DFT results

RbMgI2Br (#127) / r²SCAN / mass per unit volume 4.04 g/cc / decomposition energy (negative if stable) 61 meV/atom / cohesive energy (E_coh) 2.78 eV per atom